DFT results

| Compound | Symmetry | System | Method | Result |
|---|---|---|---|---|
| TlSnCl3 | R-3 | In substituting for Sn, 1 in 6 | LDA | net spin magnetization integrated over the cell 1 μB; maximum site-projected spin moment 0.251 μB |
| CuFeGa₂Rh₄ | P4/mmm | - | PBEsol | near-Fermi-level density of states (DOS, window half-width ≈ 0.4 eV) 0.621 states/eV per atom; degree of spin polarisation around E_F -8.89 %; maximum site-projected spin moment 3.213 μB |
| AgIn₃La₃Rh₂ | P31m | neutral lanthanum-on-indium antisite (La_In), 27-atom cell, from the pure elements | r²SCAN | defect formation enthalpy ΔH_f 0.6 eV |
| CoCuPt(100) slab | I4mm | 5.3 Å film | r²SCAN | WF 4.8 eV |